Simulation summary

Cr5TaN6 (space group Cm), FM ordering by PBE → mean atomic volume 8.6 Å3/atom
AuInSe2 (space group P3m1) by PBEsol → mean atomic volume 27.7 Å3/atom
GeSi2O6 (space group C222), at 3 GPa by r2SCAN → mean atomic volume 14.3 Å3/atom
MoW2NbSe8 (space group Pmm2), uniaxial ε_[001] = -3.6%, ε_⊥ = 0 by MS2 (remark: doubtful: the average over energy may be far from the value at the Fermi level itself, and can even change the other way) → electronic DOS in a window of about ±0.4 eV centered on the Fermi energy 0.276 states/eV per atom